Calculated properties

We ran r²SCAN+rVV10 on C2H8Br3CuNO in P-1 and found that its avg. on-site spring constant k of N is 982 N/m, its avg. on-site spring constant k of H is 246 N/m, its avg. on-site spring constant k of Cu is 97 N/m, its avg. on-site spring constant k of C is 835 N/m, its avg. on-site spring constant k of O is 497 N/m and its avg. on-site spring constant k of Br is 62 N/m. We ran r²SCAN+rVV10 on Ba2YAlS5 (barium yttrium aluminum sulfide) in Cmc2_1 (at 300 K) and found that its v_median of heat carriers along the axis of largest κ is 1.7 km s⁻¹ and its median lifetime of phonons carrying heat along the best-conducting direction is 9.3 ps.